Calculated properties

According to r2SCAN+rVV10, Ti-substituted Pbca HfO2 (antipolar orthorhombic), Ti/(all cations) = 6.25% (epitaxially strained to the (001) plane of the polar phase at +2% biaxial strain, in its own lowest-energy orientation, single Hf30Ti2O64 SQS) (remark: not checked against measurements) has an energy relative to the polar Pca21 film of -19.1 meV per formula unit.
According to harmonic transition-state theory on optB88-vdW//rev-vdW-DF2, the surface reaction Ru(CH2CHCHCH2)(CO)3(ads) → Ru(CO)3(ads) + CH2CHCHCH2(ads) on NH-covered Ru(0001) (7.5 NH per nm²) (supercell area of 1.59 nm²) (remark: the same calculation in rev-vdW-DF2 missed its lab check on clean surfaces' barriers; the layer has a lower arrangement that the search missed; no saddle, and the path may rise further; may be too fast, as any rise to the separated fragments isn't counted) has a log10 of the reaction probability per collision from the gas (300 °C, if the layer doesn't block it) of 0.0.
At the r2SCAN+rVV10 level, a surface Zn atom (bonded to 2 F and O, and to O of the adsorbate; 0.2 Å below the adsorbate-free surface's top heavy atom) beside intact adsorbed iPrOH on fluorinated wurtzite ZnO(10-10), with 11.9 F per nm² (coverage 0.75 per nm²) (remark: the surface is metastable, as it has a lower form; a bond of the surface opens) shows a shortest bond length Zn-F of 1.90 Å, a longest bond length Zn-F of 1.96 Å, a bond length Zn-O of 1.94 Å and a bond length Zn-O (to the adsorbate) of 1.98 Å.
At the r2SCAN meta-GGA level, cubic NbN in Fm-3m, no. 225 ((110)[1-10] shear with a fixed superimposed hydrostatic pressure of 8 GPa, other stresses relaxed to their hydrostatic values, stress and strain in excess of the hydrostatic preload) (remark: in r2SCAN the structure is unstable, or nearly so, even before it's strained) shows a strain normal to the plane (at 1.4% shear strain) of 0.1 %, a strain normal to the plane (at 3.5% shear strain) of 0.3 %, a strain normal to the plane (at 7% shear strain) of 1.4 %, a strain normal to the plane (at 10.5% shear strain) of 2.9 %, a strain normal to the plane (at 14% shear strain) of 4.9 % and a strain normal to the plane (at 17.5% shear strain) of 8.0 %.
According to RPBE//rev-vdW-DF2, the reaction AlCl3* → AlCl2* + Cl* on Al-terminated Al3Ti(110) precovered with 17.9 Ti per nm² (1.4 nm² cell) (remark: the surface itself rearranges; the program warned about an electronic state) has an energy of the transition state relative to the gas-phase reactant of -2.47 eV and an energy of the transition state less that on the clean surface, both relative to the gas of -1.50 eV.
According to LAK ΔSCF on r2SCAN geometries, an O atom (neighbours Ga at 1.91 Å (which has 5 O), In at 2.07 Å (5 O), In at 2.15 Å (7 O)) in a-InGaO (In:Ga = 1:2) (sample 3, generated by quenching, no defect introduced) (remark: not checked against measurements; a learned potential made the glass) has a core-level O 1s binding-energy shift (relative to its element's mean in the defect-free film) of -0.88 eV.
According to r2SCAN meta-GGA, the recoil ejection of F from the surface of F/Al(111) at a coverage of 21.8 atoms/nm² (outermost surface F, 2-fold coordinated to Al, kicked straight out along the normal, lateral cell area 0.83 nm², 0 K) has a mean length of its F-Al bonds to the surface (before the kick) of 1.81 Å, a Bader charge of the kicked F (before the kick) of -0.86 e and a mean Bader charge of the Al bonded to it (before the kick) of 2.55 e.
At the rev-vdW-DF2//r2SCAN+rVV10 level, the reaction O-H* + O-SiMe2Cl* → (O)2SiMe2* + HCl (later ligand exchange; following O-H* + SiMe2Cl2 → O-SiMe2Cl* + HCl; the grafted Si is bonded to one O of the surface) on amorphous SiO2 with 4.1 OH groups per square nanometer (1.45 nm² supercell) (remark: r2SCAN+rVV10 missed its lab check on barriers; one patch of a glass that a learned potential made) shows an activation barrier of 1.25 eV and a reverse barrier (from the adsorbed products) of 0.99 eV.
According to ωB97M-V//ωB97X-D3(BJ), the homogeneous gas reaction in which SiH2I2 and Ga(CH3)3 swap ligands to yield SiHI2CH3 and GaH(CH3)2 (remark: not checked against measurements) has an activation enthalpy at 298 K (from separated reactants, singlet path) of 83.5 kJ/mol.
According to ωB97X-D3(BJ), the gas-phase oxidative addition RhCp + PH3 → RhH(PH2)Cp has a P-H distance (broken bond, in the product) of 2.32 Å, a P-H Mayer bond order (broken bond, in the product) of 0.11, a Rh-P distance (new bond in the product) of 2.11 Å, a Rh-P Mayer bond order (new bond in the product) of 1.40, a Rh-H distance (new bond in the product) of 1.56 Å and a Rh-H Mayer bond order (new bond in the product) of 0.81.
At the r2SCAN meta-GGA level, a Ge substitutional on N in tetragonal Mo2N in I4_1/amd, no. 141 (remark: not checked against measurements; the host's order may not be its lowest; the perfect host can distort, which makes this less sure; the ideal crystal is unstable in this method) shows a solution energy (against bulk Ge and N2) of 4.75 eV.
At the HSE06 (relaxed in HSE06) level, chlorine incorporated in place of oxygen in an amorphous In-Zn-O network (In-to-Zn ratio of 1 to 2) (remark: a learned potential made the glass; not checked against measurements; the sites that gave a value needn't be typical; some of the neutral vacancies are shallow in r2SCAN, and may ionise in a larger cell) shows a standard deviation over sites of the Fermi level, counted upwards from the conduction band minimum, at which the ion takes two electrons and parts into a neutral O vacancy and a distant ion (charge +1) of 0.19 eV.
According to CCSD(T)//ωB97X-D3(BJ), the gas-phase reaction TaFI4 + HF → TaF2I3 + HI (remark: the same calculation in ωB97M-V missed its lab check on transition metals' reaction enthalpies) has a reaction enthalpy at 298 K of -43.6 kJ/mol.
According to r2SCAN+rVV10, the etch step (*C)3Si• + SF6(g) → (*C)3SiF + SF5(g) (the dangling bond taking F from SF6) on 4H-SiC(0001) surface with each topmost Si atom terminated by one H atom (cell area 0.98 nm²) (remark: on the hexagonally stacked one of this polytype's two terraces; charges from the smooth valence density) has a Bader charge of the reacting Si atom at the transition state of 2.30 e, a Bader charge of the reacting S atom at the transition state of 3.54 e and a Bader charge of the reacting F atom at the transition state of -0.61 e.
According to HSE06 on r2SCAN geometries, an O atom (bonded to 3 Ga; 3.49 Å from the defect) (the lower in coupling of 2 such) at interstitial H (charge -1; as H on metal; nearest metals Ga at 1.7 Å, Ga at 1.9 Å, Ga at 2.8 Å, Ga at 3.2 Å and Ga at 3.3 Å) in amorphous Ga2O3 (remark: such values missed their lab check; a learned potential made the glass; usually not the lowest form at this charge) has a quadrupole coupling C_Q of ¹⁷O of 4.16 MHz.
According to r2SCAN with HSE06 band edges, an interstitial Li atom in cubic ordered In0.25Al0.75P in P-43m, no. 215 (ordered structure, atoms exchanged with the bulk elements) (remark: a lower state may be missing; not checked against measurements) has a formation energy with Fermi level in mid gap of -0.56 eV and a most stable charge with Fermi level in mid gap of 1 e.
At the r2SCAN meta-GGA level, Al on Zn's site next to Al on Zn's site in ZnTe in F-43m (in its lowest form at each charge) (remark: the pair may not be bound; not checked against measurements) shows a lowest principal value of the elastic dipole (positive if it expands the crystal) (charge +2, Fermi level at the valence band top) of 4.9 eV, a middle principal value of the elastic dipole (positive if it expands the crystal) (charge +2, Fermi level at the valence band top) of 5.1 eV and a highest principal value of the elastic dipole (positive if it expands the crystal) (charge +2, Fermi level at the valence band top) of 5.1 eV.
At the r2SCAN+rVV10//rev-vdW-DF2 level, the CH3NCH2CH(CH3)O* → CH3CHCH2NCH3* + O* step on a θ-CuAl2(101) slab with mixed Al/Cu termination (remark: not checked against measurements; the surface itself rearranges) shows a reaction energy (each species adsorbed separately) of -0.78 eV.
At the r2SCAN meta-GGA level, interstitial N in α-Al2O3 in R-3c (net spin 0 μB at charge +3 and 1 μB at charge +2) (remark: the same atoms are lower as another defect) shows a mass-weighted displacement ΔQ between the charge states (+3/+2) of 3.77 amu^½ Å and a largest displacement of an atom between the charge states (+3/+2) of 0.54 Å.
According to r2SCAN meta-GGA, polar Pca2₁ HfO2 with cation-site fractions of 3.12% Mg and 3.12% W (relaxed lattice parameters and positions (zero stress), one Hf30MgWO64 SQS, no configurational averaging) (remark: not checked against measurements) has a mean optical permittivity of 4.75.
At the ωB97M-V without VV10//ωB97X-D3(BJ) level, gaseous CoCp(PF3) (name: (cyclopentadienyl)(trifluorophosphine)cobalt) shows a dipole moment of 1.21 D.
According to ωB97M-V/SMD//B3LYP-D4, the sixth transition state in the aqueous cleavage of the Si-N bond of SiF3-NHSiF3 (a cluster model of silicon nitride) by water (helped by H3PO4) (3 further explicit waters, etchant at 1 mol/L, associative path; at this point: Si-N breaks) has a Si-N Wiberg bond order (bond to the leaving group) of 0.24, an intrinsic atomic orbital charge on the central Si of 2.05 e and an intrinsic atomic orbital charge on the leaving N of -1.02 e.
According to r2SCAN meta-GGA, an O atom (bonded to 2 In and 1 Ga; 2.95 Å from the defect) at an O vacancy holding one H (charge +1; as H on metal; the missing O was bonded to 3 Ga; nearest metals Ga at 1.7 Å, Ga at 2.0 Å, Ga at 2.3 Å, Ga at 3.3 Å and In at 3.5 Å) in a-InGaO (In:Ga = 1:1) (remark: such values missed their lab check; a learned potential made the glass) has a quadrupole coupling C_Q of ¹⁷O of 6.63 MHz and a field-gradient asymmetry η of 0.17.
At the RPBE//r2SCAN+rVV10 level, the ligand transfer F* + BCl3 → Cl* + BFCl2, which hands Cl to a top Sn atom (originally bonded to 6 F; already with 2 Cl in place of as many F) on (001)-oriented SnF4 surface (1.65 nm² supercell) (remark: r2SCAN+rVV10 missed its lab check on barriers; includes a rearrangement after desorption) shows an overall barrier (largest rise from any state to a later one, desorption included) of 0.91 eV.